DFT results

According to HSE06 ΔSCF, a Si atom (bonded to 3 O at 1.62 to 1.67 Å and 1 Si at 2.49 Å; 1.3 Å from the defect's centre; 4.6 Å into the amorphous SiO2 from the interface at the C face (000-1) of 4H-SiC) at an O vacancy (charge 0; 4.3 Å into the amorphous SiO2 from the interface at the C face (000-1) of 4H-SiC) in a stack of SiO2 on the polar faces of 4H-SiC (remark: atoms' shifts narrowly missed their lab check; one small model of the interface; the frozen core made Si's shifts 12% too large in test molecules) has an E_B(Si 2p, with defect) − E_B(Si 2p, same atom without defect) of -0.61 eV.